Computed values

formula & symmetry & theory & result & expt. \\
\hline
Mg3ZrN2 & P-3m1 & r2SCAN & density 3.50 g/cm³; energy above competing phases 48 meV/atom; cohesive energy 4.43 eV/atom; states at Fermi level 0.21 per eV per atom & - \\
rhombohedral magnesium scandium tantalum oxide (Mg₂ScTaO₆) & R3, rhombohedral & r²SCAN+rVV10 & density 5.65 g/cm³; cohesive energy 6.65 eV/atom & - \\
AgBiO3 & R-3 & r2SCAN & density 8.23 g/cm³; energy above competing phases 61 meV/atom; cohesive energy 3.40 eV/atom; states at Fermi level 0.15 per eV per atom & density 8.18 g/cm³ (ilmenite-type, 296 K, from unit cell, neutron powder diffraction) \\
cubic scandium ruthenium carbide (ScRu₃C) & Pm3̄m, cubic & r²SCAN+rVV10 & density 9.03 g/cm³; energy above competing phases -1 meV/atom; cohesive energy 6.69 eV/atom; states at Fermi level 0.45 per eV per atom & - \\
Cs3(PF6)2I & R-3c & r2SCAN & density 3.45 g/cm³; energy above competing phases 4 meV/atom; cohesive energy 4.04 eV/atom & - \\
monoclinic LiBeH₂(BH₄) & C2, monoclinic & r2SCAN & density 0.56 g/cm³; energy above competing phases 92 meV/atom; cohesive energy 3.03 eV/atom & - \\
monoclinic samarium zirconium fluoride (SmZrF₇) & P2₁/c, monoclinic & r2SCAN & density 4.37 g/cm³; energy above competing phases 21 meV/atom & - \\
CaBiBr2 & P-3m1 & rev-vdW-DF2 & density 4.96 g/cm³; energy above competing phases 31 meV/atom & - \\